formula & space group & functional & remark & energy of formation [eV/atom] \\
\hline
Ge₃Sb₂Se₂Te₄ & No. 160 & MACE-MPA-0 (machine-learned potential) & doubtful: it includes the strain energy of another functional's geometry & -0.13 \\